Simulation summary

| Formula | System | Functional | Remark | ⟨d⟩ of the stretching bonds [angstrom] |
|---|---|---|---|---|
| a-HfO2 (6.7 OH/nm²) | band of the O-H stretch of hydrogen-bonded OH bonded to Hf (one mode per cell) at the reacting site before the step O-H* + HfCl4 → O-HfCl3* + HCl, 1.2 nm² cell | rev-vdW-DF2 | one small patch, and a learned potential made the glass | 0.981 |
| NH2/H-terminated GaN(10-10) (one NH2 on each surface Ga, one H on each surface N) | band of the Hf-Cl stretch of Cl bonded to Hf (one mode per cell) at the reacting site after the step N-H* + HfCl4 → N-HfCl3* + HCl, 1.0 nm² cell | rev-vdW-DF2 | the product may have lower forms | 2.353 |
| α-cristobalite SiO2(101) with 4.9 single silanols per nm² | band of the Si-O stretch of OH bonded to Si (mixed with the motion of the slab's own bonds; 4 modes per cell) at the reacting site after the step O-H* + SiMe3Cl → O-SiMe2Cl* + CH4, 1.6 nm² cell | DFT (PBEsol) | the product may have lower forms | 1.630 |
| (110)-oriented silicon with hydrogen surface termination outside the reaction site | band of the Si-Cl stretch of Cl bonded to Si (mixed with the motion of the slab's own bonds; 3 modes per cell) at the reacting site after the step SiH2Cl2(g) → SiH2Cl* + Cl* (at two bonded surface atoms (bare Si and bare Si)), 1.3 nm² cell | rev-vdW-DF2 | the product may have lower forms | 2.089 |